Calculated properties

[r2SCAN+rVV10] tetragonal (P42/nmc) Hf0.5Zr0.5O2 with La on 12.5% of the cation sites and F on 6.25% of the anion sites, stress-free, one quasi-random Hf14Zr14La4O60F4 cell (remark: not checked against measurements; the tetragonal cell is distorted, and is tetragonal only on average): shortest edge length of the pseudo-cubic unit cell = 5.178 Å, intermediate pseudocubic lattice constant = 5.186 Å, longest edge of the pseudocubic cell = 5.240 Å
[DFT-LDA] Ba-doped monoclinic HfO2 (P21/c) with Ba on 3.12% of cation sites and charge-compensating vacancies on 1.56% of O sites, Hf31BaO63 SQS supercell, one configuration, matched to the polar phase's (111) plane at +1% biaxial strain, own lowest-energy orientation (remark: not checked against measurements): shortest edge length of the pseudo-cubic unit cell = 4.876 Å, intermediate pseudocubic lattice constant = 5.039 Å, longest edge of the pseudocubic cell = 5.249 Å
[DFT (PBEsol)] monoclinic P21/c ZrO2 doped with 12.5% Si on the cation sites, unstressed, disorder represented by a single Zr28Si4O64 quasirandom cell (remark: not checked against measurements; the monoclinic phase is strongly distorted; a more distorted form of the stress-free monoclinic phase is lower): shortest edge length of the pseudo-cubic unit cell = 5.072 Å, intermediate pseudocubic lattice constant = 5.085 Å, longest edge of the pseudocubic cell = 5.328 Å
[hybrid DFT (HSE06)] Al:Hf0.5Zr0.5O2, monoclinic P21/c, with Al on 6.25% of cation sites, compensating V_O on 1.56% and uncompensated V_O on 3.12% of O sites, unstressed, disorder represented by a single Hf15Zr15Al2O61 quasirandom cell (remark: not checked against measurements): shortest edge length of the pseudo-cubic unit cell = 5.123 Å, intermediate pseudocubic lattice constant = 5.146 Å, longest edge of the pseudocubic cell = 5.294 Å
[r2SCAN+rVV10] antipolar orthorhombic (Pbca) Hf0.5Zr0.5O2 with Ce on 6.25% of the cation sites, clamped to the polar phase's (001) plane at 0% biaxial strain, in its own lowest orientation, one quasi-random Hf15Zr15Ce2O64 cell (remark: not checked against measurements): shortest edge length of the pseudo-cubic unit cell = 5.046 Å, intermediate pseudocubic lattice constant = 5.067 Å, longest edge of the pseudocubic cell = 5.270 Å
[r2SCAN+rVV10] Sb-doped monoclinic Hf0.5Zr0.5O2 (P21/c) with Sb on 12.5% of cation sites and charge-compensating vacancies on 3.12% of O sites, unstressed, disorder represented by a single Hf14Zr14Sb4O62 quasirandom cell (remark: not checked against measurements): shortest edge length of the pseudo-cubic unit cell = 5.160 Å, intermediate pseudocubic lattice constant = 5.173 Å, longest edge of the pseudocubic cell = 5.382 Å
[DFT (r2SCAN)] tetragonal (P42/nmc) Hf0.5Zr0.5O2 doped with 3.12 at.% Si (cation basis), unstressed, disorder represented by a single Zr16Hf15SiO64 quasirandom cell (remark: not checked against measurements; the tetragonal cell has distorted in this method): shortest edge length of the pseudo-cubic unit cell = 5.071 Å, intermediate pseudocubic lattice constant = 5.085 Å, longest edge of the pseudocubic cell = 5.232 Å
[r2SCAN+rVV10] t-HfO2:Al (P42/nmc) with 12.5% Al on the cation sublattice and 3.12% charge-compensating V_O on the O sublattice, Hf28Al4O62 SQS supercell, one configuration, matched to the polar phase's (111) plane at +2% biaxial strain, own lowest-energy orientation (remark: not checked against measurements; the tetragonal cell is distorted, and is tetragonal only on average): shortest edge length of the pseudo-cubic unit cell = 5.054 Å, intermediate pseudocubic lattice constant = 5.056 Å, longest edge of the pseudocubic cell = 5.231 Å
[DFT (PBEsol)] antipolar o-HfO2 (Pbca) with 12.5% of cation sites occupied by Sc and 12.5% by Ta, unstressed, disorder represented by a single Hf24Sc4Ta4O64 quasirandom cell (remark: not checked against measurements): shortest edge length of the pseudo-cubic unit cell = 4.966 Å, intermediate pseudocubic lattice constant = 5.028 Å, longest edge of the pseudocubic cell = 5.195 Å
[hybrid DFT (HSE06)] tetragonal (P42/nmc) ZrO2 with Ce on 12.5% of the cation sites, with the dopants clustered on neighbouring sites, stress-free, Zr28Ce4O64 cell (remark: not checked against measurements): shortest edge length of the pseudo-cubic unit cell = 5.117 Å, intermediate pseudocubic lattice constant = 5.117 Å, longest edge of the pseudocubic cell = 5.239 Å
[DFT (r2SCAN)] HfO2 in the tetragonal P42/nmc structure with Al replacing 12.5% of the cations and F replacing 6.25% of the anions, unstressed, disorder represented by a single Hf28Al4O60F4 quasirandom cell (remark: not checked against measurements; the tetragonal cell is distorted, and is tetragonal only on average): shortest edge length of the pseudo-cubic unit cell = 5.014 Å, intermediate pseudocubic lattice constant = 5.053 Å, longest edge of the pseudocubic cell = 5.219 Å
[DFT (PBEsol)] t-HfO2:Y (P42/nmc) with 6.25% Y on the cation sublattice and 1.56% charge-compensating V_O on the O sublattice, Hf30Y2O63 SQS supercell, one configuration, matched to the polar phase's (111) plane at -1% biaxial strain, own lowest-energy orientation (remark: not checked against measurements; the tetragonal cell is distorted, and is tetragonal only on average): shortest edge length of the pseudo-cubic unit cell = 5.074 Å, intermediate pseudocubic lattice constant = 5.078 Å, longest edge of the pseudocubic cell = 5.132 Å
[r2SCAN+rVV10] tetragonal (P42/nmc) ZrO2 with Ga on 6.25% of the cation sites, Sc on 6.25% of the cation sites and compensating vacancies on 3.12% of the O sites, stress-free, one quasi-random Zr28Ga2Sc2O62 cell (remark: not checked against measurements): shortest edge length of the pseudo-cubic unit cell = 5.082 Å, intermediate pseudocubic lattice constant = 5.090 Å, longest edge of the pseudocubic cell = 5.101 Å
[r2SCAN+rVV10] Al-doped monoclinic HfO2 (P21/c) with Al on 6.25% of cation sites and charge-compensating vacancies on 1.56% of O sites, Hf30Al2O63 SQS supercell, one configuration, matched to the polar phase's (111) plane at -1% biaxial strain, own lowest-energy orientation (remark: not checked against measurements; the monoclinic phase is strongly distorted): shortest edge length of the pseudo-cubic unit cell = 5.026 Å, intermediate pseudocubic lattice constant = 5.115 Å, longest edge of the pseudocubic cell = 5.327 Å
[DFT-LDA] polar orthorhombic (Pca21) ZrO2 with Sc on 6.25% of the cation sites and compensating vacancies on 1.56% of the O sites, clamped to the polar phase's (001) plane at +3% biaxial strain, in its own lowest orientation, one quasi-random Zr30Sc2O63 cell (remark: not checked against measurements): shortest edge length of the pseudo-cubic unit cell = 4.912 Å, intermediate pseudocubic lattice constant = 5.166 Å, longest edge of the pseudocubic cell = 5.357 Å
[r2SCAN+rVV10] Sc-doped monoclinic HfO2 (P21/c) with Sc on 6.25% of cation sites and charge-compensating vacancies on 1.56% of O sites, Hf30Sc2O63 SQS supercell, one configuration, matched to the polar phase's (001) plane at -3% biaxial strain, own lowest-energy orientation (remark: not checked against measurements): shortest edge length of the pseudo-cubic unit cell = 4.868 Å, intermediate pseudocubic lattice constant = 5.067 Å, longest edge of the pseudocubic cell = 5.378 Å
[r2SCAN+rVV10] ZrO2 in the tetragonal P42/nmc phase with 6.25% silicon and 6.25% cerium substitution on the cation sublattice, unstressed, disorder represented by a single Zr28Si2Ce2O64 quasirandom cell (remark: not checked against measurements; the tetragonal cell is distorted, and is tetragonal only on average): shortest edge length of the pseudo-cubic unit cell = 5.083 Å, intermediate pseudocubic lattice constant = 5.093 Å, longest edge of the pseudocubic cell = 5.246 Å
[r2SCAN+rVV10] Hf0.5Zr0.5O2 in the centrosymmetric orthorhombic Pbcn structure with scandium substituting for 6.25% of the cations and fluorine for 3.12% of the anions, unstressed, disorder represented by a single Hf15Zr15Sc2O62F2 quasirandom cell (remark: not checked against measurements): shortest edge length of the pseudo-cubic unit cell = 4.945 Å, intermediate pseudocubic lattice constant = 5.211 Å, longest edge of the pseudocubic cell = 5.697 Å
[DFT (PBEsol)] tetragonal (P42/nmc) Hf0.25Zr0.75O2 doped with 6.25 at.% Ce (cation basis), unstressed, disorder represented by a single Zr23Hf7Ce2O64 quasirandom cell: shortest edge length of the pseudo-cubic unit cell = 5.084 Å, intermediate pseudocubic lattice constant = 5.088 Å, longest edge of the pseudocubic cell = 5.189 Å
[DFT-LDA] tetragonal (P42/nmc) ZrO2 doped with 6.25 at.% Ce (cation basis), Zr30Ce2O64 SQS supercell, one configuration, matched to the polar phase's (111) plane at -3% biaxial strain, own lowest-energy orientation (remark: not checked against measurements; the tetragonal cell is distorted, and is tetragonal only on average): shortest edge length of the pseudo-cubic unit cell = 5.067 Å, intermediate pseudocubic lattice constant = 5.087 Å, longest edge of the pseudocubic cell = 5.179 Å
[DFT (r2SCAN)] tetragonal (P42/nmc) HfO2 doped with 6.25 at.% Ce (cation basis), Hf30Ce2O64 SQS supercell, one configuration, matched to the polar phase's (001) plane at -1% biaxial strain, own lowest-energy orientation (remark: not checked against measurements): shortest edge length of the pseudo-cubic unit cell = 5.007 Å, intermediate pseudocubic lattice constant = 5.107 Å, longest edge of the pseudocubic cell = 5.216 Å
[r2SCAN+rVV10] tetragonal (P42/nmc) Hf0.5Zr0.5O2 with Sb on 6.25% of the cation sites and compensating vacancies on 1.56% of the O sites, stress-free, one quasi-random Hf15Zr15Sb2O63 cell (remark: not checked against measurements; the tetragonal cell is distorted, and is tetragonal only on average): shortest edge length of the pseudo-cubic unit cell = 5.085 Å, intermediate pseudocubic lattice constant = 5.095 Å, longest edge of the pseudocubic cell = 5.211 Å
[r2SCAN+rVV10] monoclinic (P21/c) Hf0.5Zr0.5O2 with Mg on 6.25% of the cation sites and compensating vacancies on 3.12% of the O sites, clamped to the polar phase's (111) plane at 0% biaxial strain, in its own lowest orientation, one quasi-random Hf15Zr15Mg2O62 cell (remark: not checked against measurements; the monoclinic phase is strongly distorted): shortest edge length of the pseudo-cubic unit cell = 5.078 Å, intermediate pseudocubic lattice constant = 5.145 Å, longest edge of the pseudocubic cell = 5.325 Å
[DFT (PBEsol)] t-ZrO2:Pb (P42/nmc) with 9.38% Pb on the cation sublattice and 4.69% charge-compensating V_O on the O sublattice, unstressed, disorder represented by a single Zr29Pb3O61 quasirandom cell (remark: not checked against measurements; the tetragonal cell is distorted, and is tetragonal only on average): shortest edge length of the pseudo-cubic unit cell = 5.123 Å, intermediate pseudocubic lattice constant = 5.123 Å, longest edge of the pseudocubic cell = 5.181 Å
[DFT (PBEsol)] antipolar orthorhombic (Pbca) ZrO2, clamped to the polar phase's (111) plane at -1% biaxial strain, in its own lowest orientation (remark: not checked against measurements): shortest edge length of the pseudo-cubic unit cell = 5.012 Å, intermediate pseudocubic lattice constant = 5.054 Å, longest edge of the pseudocubic cell = 5.231 Å
[DFT (r2SCAN)] t-HfO2:Ca (P42/nmc) with 9.38% Ca on the cation sublattice and 4.69% charge-compensating V_O on the O sublattice, unstressed, disorder represented by a single Hf29Ca3O61 quasirandom cell (remark: not checked against measurements; the tetragonal cell is distorted, and is tetragonal only on average; nearer to cubic than to tetragonal): shortest edge length of the pseudo-cubic unit cell = 5.114 Å, intermediate pseudocubic lattice constant = 5.117 Å, longest edge of the pseudocubic cell = 5.121 Å
[DFT (PBEsol)] t-Hf0.5Zr0.5O2:Y (P42/nmc) with 12.5% Y on the cation sublattice and 3.12% charge-compensating V_O on the O sublattice, Hf14Zr14Y4O62 SQS supercell, one configuration, matched to the polar phase's (111) plane at 0% biaxial strain, own lowest-energy orientation (remark: not checked against measurements; the tetragonal cell is distorted, and is tetragonal only on average): shortest edge length of the pseudo-cubic unit cell = 5.114 Å, intermediate pseudocubic lattice constant = 5.122 Å, longest edge of the pseudocubic cell = 5.146 Å
[DFT (PBEsol)] tetragonal (P42/nmc) HfO2 with Gd on 6.25% of the cation sites and compensating vacancies on 1.56% of the O sites, clamped to the polar phase's (111) plane at +2% biaxial strain, in its own lowest orientation, one quasi-random Hf30Gd2O63 cell (remark: not checked against measurements; the tetragonal cell is distorted, and is tetragonal only on average): shortest edge length of the pseudo-cubic unit cell = 5.096 Å, intermediate pseudocubic lattice constant = 5.107 Å, longest edge of the pseudocubic cell = 5.200 Å
[DFT (PBEsol)] HfO2 in the tetragonal P42/nmc structure with V replacing 6.25% of the cations and N replacing 3.12% of the anions, unstressed, disorder represented by a single Hf30V2O62N2 quasirandom cell (remark: not checked against measurements): shortest edge length of the pseudo-cubic unit cell = 5.043 Å, intermediate pseudocubic lattice constant = 5.044 Å, longest edge of the pseudocubic cell = 5.182 Å
[DFT (r2SCAN)] monoclinic (P21/c) Hf0.5Zr0.5O2 with La on 6.25% of the cation sites and Ta on 6.25% of the cation sites, clamped to the polar phase's (001) plane at 0% biaxial strain, in its own lowest orientation, one quasi-random Hf14Zr14La2Ta2O64 cell (remark: not checked against measurements): shortest edge length of the pseudo-cubic unit cell = 5.089 Å, intermediate pseudocubic lattice constant = 5.291 Å, longest edge of the pseudocubic cell = 5.321 Å
[DFT-LDA] antipolar orthorhombic (Pbca) ZrO2 with Si on 12.5% of the cation sites, with the dopants filling adjacent cation planes in turn, normal to the polar phase's c axis, fully relaxed Zr28Si4O64 supercell (remark: not checked against measurements): shortest edge length of the pseudo-cubic unit cell = 4.971 Å, intermediate pseudocubic lattice constant = 5.003 Å, longest edge of the pseudocubic cell = 5.176 Å
[DFT-LDA] antipolar orthorhombic (Pbca) HfO2 doped with 6.25 cat.% Ca, charge-compensated by oxygen vacancies on 3.12% of the O sites, unstressed, disorder represented by a single Hf30Ca2O62 quasirandom cell (remark: not checked against measurements): shortest edge length of the pseudo-cubic unit cell = 4.948 Å, intermediate pseudocubic lattice constant = 5.039 Å, longest edge of the pseudocubic cell = 5.192 Å